formula  symmetry  system  theory  remark  result
InGa$_{4}$AsSb$_{4}$  Cm  neutral Ga vacancy (site 2 of 4), 30-atom cell, from the pure elements  hybrid DFT (HSE06)  doubtful: it includes the strain energy of another functional's geometry  formation energy 2.98 eV
Ru$_{4}$Co  -  (0001)-cut slab, about 11 Å thick ({111} on the underlying cubic axes), with Ir for the outermost Ru  hybrid DFT (HSE06)  -  calculated band gap E$_{g}$ 0.00 eV
CuAgB$_{2}$C$_{8}$N$_{8}$  F$\bar{4}$3m  -  SevenNet-l3i5 (machine-learned potential)  -  Debye temperature derived from elastic moduli 262.1 K
Si2GeSn  R3m  -  vdW-DF2  -  calculated energy separation between the highest filled and lowest empty states 0.000 eV
MoSi2-type Au$_{2}$Al  I4/mmm  (100) face, 10.0 Å film  DFT (LDA)  -  DOS near E$_{F}$ (about ±0.2 eV) 0.339 states/eV per atom
CsMnBr$_{3}$  P6$_{3}$/mmc  (10$\bar{1}$0) face, 19.6 Å film  SevenNet-l3i5 (machine-learned potential)  not the ground state  surface energy γ 0.04 J/m^2
NaHf$_{2}$N$_{3}$  P$\bar{3}$m1  substitutional Ag on the Na site, 1 in 4  hybrid DFT (HSE06)  -  calculated widest band gap in the vicinity of the Fermi level 2.681 eV; calculated energy separation between the highest filled and lowest empty states 2.681 eV
KZn4P3  R-3m  (11-20) surface, 10.0 Å film  DFT (LDA)  -  conduction band minimum below the vacuum level 3.69 eV
Pd3CuGa2  P4/mmm  -  MACE-MPA-0 (machine-learned potential)  -  minimum optical phonon frequency ω$_{min}$ at the Γ point (imaginary modes negative) 59.36 cm-1
In$_{2}$Al$_{3}$As$_{5}$  Cm  neutral In-on-Al antisite defect (site 3 of 3), 30-atom cell, from the pure elements  DFT (LDA)  doubtful: it includes the strain energy of another functional's geometry  formation energy 0.50 eV
PdAu$_{3}$In  C2/c  substitutional Cd on the In site, 1 in 6  hybrid DFT (HSE06)  doubtful: it includes the strain energy of another functional's geometry  substitutional energy 0.24 eV
CaC$_{4}$O$_{4}$  I4$_{1}$/amd  neutral C vacancy (2-fold site), 36-atom cell  DFT (r2SCAN)  -  calculated widest band gap in the vicinity of the Fermi level 2.044 eV; calculated energy separation between the highest filled and lowest empty states 2.044 eV
InGa$_{3}$S$_{4}$  R3m  neutral In-on-S antisite defect (site 2 of 4), 32-atom cell, from the pure elements  r2SCAN+D3(BJ)  doubtful  formation energy 3.36 eV
Cs2SnBrI3  Immm  neutral Sn vacancy, 35-atom cell  DFT (r2SCAN)  doubtful  M$_{tot}$ per cell 0.500 μ_B; maximum spin magnetic moment on a single atom 0.062 μ_B
Sr$_{2}$ZnNAs  P2$_{1}$/m  (100) face, 6.5 Å film  PET-OMAD-S (machine-learned potential)  -  surface energy γ 0.56 J/m^2
Ba2Ag3In4Ga  P-4m2  -  N12  -  DOS near E$_{F}$ (about ±0.4 eV) 0.570 states/eV per atom
β-MoGe$_{2}$  -  (100) face, 9.9 Å film  DFT (r2SCAN)  -  DOS near E$_{F}$ (about ±0.2 eV) 0.566 states/eV per atom
MgYSn$_{2}$  I4/mmm  (100) face, 9.0 Å film  DFT (r2SCAN)  -  work function Φ 3.41 eV
PdNi$_{2}$Sn$_{4}$  C2/m  (001) face, 10.1 Å film  DFT (r2SCAN)  -  DOS near E$_{F}$ (about ±0.2 eV) 0.547 states/eV per atom
Ca4Mg  I4/m  (110) surface, 20.3 Å film  rev-vdW-DF2  -  work function Φ 3.03 eV
NbSnS4  C2/m  sheet, 2 layers  rev-vdW-DF2  -  calculated band gap E$_{g}$ 0.00 eV
Co$_{8}$Ni  I4/mmm  neutral interstitial H, 27-atom cell  PBEsol+DMFT  -  largest long-lived d-shell local moment in the paramagnetic state 0.718 μ_B; maximum instantaneous local moment of a d shell 1.604 μ_B
PbAt$_{2}$  R$\bar{3}$m  -  r2SCAN+rVV10+SOC  -  volume per atom 44.5 A^3/atom
Ru$_{5}$PdGa$_{6}$  Immm  (001) face, 19.1 Å film  HSE12s  -  calculated band gap E$_{g}$ 0.00 eV